Computed values

At the r2SCAN level, orthorhombic Hf2Ni3Ga5 [Cmc2_1, no. 36] shows a mean Hf Bader volume of 14.0 Å³, a mean Ni Bader volume of 14.7 Å³ and a mean Ga Bader volume of 15.0 Å³.
According to r2SCAN, LaPtZn2Al [Imm2] has a mean La Bader volume of 21.9 Å³, a mean Pt Bader volume of 29.1 Å³, a mean Zn Bader volume of 17.8 Å³ and a mean Al Bader volume of 11.4 Å³.
According to r2SCAN, PtAu5 [Cmmm] has a mean Pt Bader volume of 17.3 Å³ and a mean Au Bader volume of 17.3 Å³.
At the r2SCAN level, orthorhombic Co5Si [Cmmm, no. 65] shows a mean Co Bader volume of 10.8 Å³ and a mean Si Bader volume of 11.1 Å³.
At the r2SCAN level, trigonal BaSb2O6 [P-31m, no. 162] shows a mean Ba Bader volume of 26.2 Å³, a mean Sb Bader volume of 9.2 Å³ and a mean O Bader volume of 16.2 Å³.
According to r2SCAN, trigonal BiSnTaO6 [P-31c, no. 163] has a mean Bi Bader volume of 18.1 Å³, a mean Sn Bader volume of 9.9 Å³, a mean Ta Bader volume of 9.0 Å³ and a mean O Bader volume of 14.3 Å³.
At the r2SCAN level, cubic UPuRuPd [F-43m, no. 216] shows a mean U Bader volume of 18.4 Å³, a mean Pu Bader volume of 17.6 Å³, a mean Ru Bader volume of 17.1 Å³ and a mean Pd Bader volume of 16.4 Å³.
At the r2SCAN+rVV10 level, orthorhombic Ag2HgSI2 [Cmc2_1, no. 36] shows a mean Ag Bader volume of 24.1 Å³, a mean Hg Bader volume of 25.4 Å³, a mean S Bader volume of 25.1 Å³ and a mean I Bader volume of 42.5 Å³.
According to r2SCAN, monoclinic NaOsAsO6 [C2, no. 5] has a mean Na Bader volume of 8.8 Å³, a mean Os Bader volume of 10.4 Å³, a mean As Bader volume of 6.2 Å³ and a mean O Bader volume of 14.4 Å³.
At the r2SCAN level, orthorhombic Ba5Sr2Au [Cmc2_1, no. 36] shows a mean Ba Bader volume of 57.0 Å³, a mean Sr Bader volume of 47.7 Å³ and a mean Au Bader volume of 52.9 Å³.
At the r2SCAN level, HfPd3Zn2 [P-3m1] shows a mean Hf Bader volume of 12.7 Å³, a mean Pd Bader volume of 18.3 Å³ and a mean Zn Bader volume of 12.3 Å³.
At the r2SCAN level, orthorhombic Pd6ZnAl [Cmmm, no. 65] shows a mean Pd Bader volume of 16.6 Å³, a mean Zn Bader volume of 10.9 Å³ and a mean Al Bader volume of 6.3 Å³.